{"compound": "Li2GeO3", "space_group": "Cc", "method": "r2SCAN meta-GGA", "net magnetization [μB/atom]": 0.00}
{"compound": "K2Zn(N3)4", "space_group": "P-4", "method": "r2SCAN meta-GGA", "net magnetization [μB/atom]": 0.00}
{"compound": "ZnHfF6", "space_group": "P21/c", "method": "r2SCAN meta-GGA", "low-frequency dielectric constant": 6.8}
{"compound": "Zr2SiAs3", "space_group": "P-4m2", "method": "phonons alone in PBEsol, at 300 K", "electron mean free path at room temperature [nm]": 9.1}
{"compound": "Ba2PbTeO6", "space_group": "C2/m", "method": "HSE06 hybrid DFT", "ΔH_f [eV per atom]": -1.92}
{"compound": "L21 Cu2ZnAl", "method": "isotropic Eliashberg theory in PBEsol", "isotropic Migdal–Eliashberg critical temperature [K]": 0.0}
{"compound": "scandium(III) fluoride (ScF3)", "space_group": "Pnma", "method": "r2SCAN meta-GGA", "theoretical energy band gap [eV]": 6.53}
{"compound": "Cs4Au2BiP", "space_group": "Amm2", "method": "r2SCAN+rVV10", "density [g/cc]": 6.33, "decomposition energy ΔE_d (compound minus competing phases) [meV/atom]": 18, "cohesive energy per atom [eV per atom]": 2.66}
{"compound": "KZn2ReN4", "space_group": "I-42m", "method": "r2SCAN meta-GGA", "net magnetization [μB/atom]": 0.00}
{"compound": "Zn2BeSe3", "space_group": "Imm2", "method": "HSE06 hybrid DFT", "volume [Å³/atom]": 20.9}
{"compound": "Hg3AsSe4Br", "space_group": "P63mc", "method": "r2SCAN+rVV10", "theoretical Kane energy E_P of the lowest direct interband transition [eV]": 5.92}
{"compound": "KZn4As3", "space_group": "R-3m", "method": "r2SCAN meta-GGA", "volume [Å³/atom]": 21.8}
{"compound": "Ba2H3I", "space_group": "P-3m1", "method": "r2SCAN meta-GGA", "optical permittivity ε_opt": 4.22}
{"compound": "Li2PdAt6", "space_group": "P-31m", "method": "r2SCAN+rVV10", "ΔH_f [eV per atom]": -0.53}
{"compound": "yttrium orthoniobate (YNbO4)", "space_group": "I41/amd", "method": "HSE06 hybrid DFT", "remark": "without LO-TO splitting", "maximum zone-center phonon frequency (no LO-TO splitting) [cm⁻¹]": 924, "expt.": "YNbO4 (M fergusonite (monoclinic), C2/c): highest zone-centre phonon 832 cm⁻¹ (Raman-active modes only, Raman spectroscopy)"}
{"compound": "zirconium orthogermanate (ZrGeO4)", "space_group": "I41/amd", "method": "DFT (PBEsol)", "density [g/cc]": 5.37}